First-principles data

Q: What does DFT (PBE) give for neutral hydrogen in an interstitial position in HfTiSi2 (space group Pmc21) (supercell size: 32 atoms, reference: pure elements) (remark: doubtful: it includes the strain energy of another functional's geometry)?
A: The formation energy E_f is 0.24 eV.